formula; space group; system; theory; remark; result
CaIn2Ir4Sn4; I-42m; -; SevenNet-l3i5 (machine-learned potential); without LO-TO splitting; maximum zone-center phonon frequency (no LO-TO splitting) 216 cm^-1
Ni2Sn3; P63/mmc; -; r2SCAN meta-GGA; -; electronic DOS in a window of about ±0.2 eV centered on the Fermi energy 0.317 states/eV per atom
HfTiN; P3m1; -; r2SCAN meta-GGA; -; "lattice parameter a 3.125 Å; unit-cell edge length c 4.965 Å"
Ge3As2Sb; C2/m; -; r²SCAN+D3(BJ); -; computed band gap 0.2 eV
CaMg4Pd2; P42/mnm; Cd-on-Mg substitution (Cd(Mg)), 1 of 16 replaced; r2SCAN meta-GGA; -; electronic DOS in a window of about ±0.4 eV centered on the Fermi energy 0.399 states/eV per atom
WPt3; Pmmn; -; r2SCAN meta-GGA; -; electronic DOS in a window of about ±0.4 eV centered on the Fermi energy 0.548 states/eV per atom
Ca2RuZn6; P-3m1; -; DFT (PBEsol); -; lowest optical-branch frequency at the BZ center (negative for an imaginary mode) 86.98 cm^-1
beta-Mn3Al9Si; -; Mg-on-Mn substitution (Mg(Mn)), 1 of 6 replaced; r²SCAN+rVV10; doubtful: the moment doesn't fit the electron count, so bands are partly filled on this k-mesh; computed gap between the highest occupied and lowest unoccupied levels 0.000 eV
Pt4CuAl3; Fmmm; -; EAM (force field); doubtful: it relaxed to a cell whose proportions differ from the given one's by over 8%; "stiffness matrix element C44 71.62 GPa; polycrystalline Poisson's ratio ν (Hill average) 0.368; polycrystalline longitudinal sound velocity 4.510 km s⁻¹; vt (polycrystal) 2.058 km s⁻¹; Debye temperature from elastic constants 282.8 K"
Ca4Bi3SbSe8F4; I4mm; -; r²SCAN+D3(BJ); -; computed band gap 0.3 eV
silicon carbide; P3m1; Cu-on-Si substitution (Cu(Si)) (site 5 of 5), 1 of 35 replaced; DFT-LDA; doubtful: it includes the strain energy of another functional's geometry; substitution energy 5.5 eV
FeSeS; P21/c; (010) surface, 13.8 Å film; HISS; doubtful: the k-points may have missed a band edge, or a crossing of bands; computed band gap 2.3 eV
Mg3SeTe2; Cc; Ag-on-Mg substitution (Ag(Mg)) (site 1 of 3), 1 of 18 replaced; r2SCAN meta-GGA; -; "net μ_spin per cell 1 Bohr magnetons; maximum local spin moment 0.224 Bohr magnetons"
Cu2GeSTe2; Cm; neutral Cu-on-Ge antisite defect (Cu(Ge)), periodic cell with 30 atoms; r2SCAN meta-GGA; -; electronic DOS in a window of about ±0.4 eV centered on the Fermi energy 0.432 states/eV per atom
barium molybdate; P21/m; (001) surface, 7.5 Å thick film; HISS+SOC; -; ionization energy 7.6 eV
Ba2CdSb2; Ibam; Li-on-Cd substitution (Li(Cd)), 10% Li-doped; r2SCAN meta-GGA; -; "lattice parameter a 7.375 Å; unit cell dimension b 14.45 Å; unit-cell edge length c 7.167 Å; average distance from the dopant site to its 4 nearest neighbors 2.931 Å; ΔV_atom/V_atom -0.444 %"